| Compound | Space group | Functional | Magnetic moment per atom [μB per atom] |
|---|---|---|---|
| orthorhombic AgInSeS | I2$_{1}$2$_{1}$2$_{1}$, no. 24 | r²SCAN+rVV10 | 0.00 |
| La2Zr2O7 | C2/m | r²SCAN | 0.00 |
| orthorhombic RbPO$_{3}$ | Pna2$_{1}$, no. 33 | HSE06+D3 | 0.00 |
| monoclinic Ni$_{2}$Mn$_{3}$O$_{8}$ | C2/m, no. 12 | r²SCAN+U+rVV10 | 0.38 |
| tetragonal Al$_{2}$IrO$_{6}$ | P4$_{2}$/mnm, no. 136 | r²SCAN | 0.00 |
| orthorhombic Ni$_{3}$O(OH)$_{4}$ | Pnma, no. 62 | r²SCAN+U | 0.00 |
| tetragonal Zn$_{2}$GeS$_{4}$ | I-42m, no. 121 | r²SCAN+rVV10 | 0.00 |
| Y4AsSe3 | I4/mmm | r²SCAN | 0.00 |